crystal & symmetry & method & calculated band-gap energy [eV] \\
\hline
monoclinic ordered Rb$_{0.25}$K$_{0.75}$Se & C2, monoclinic & HSE06 hybrid DFT & 2.52 \\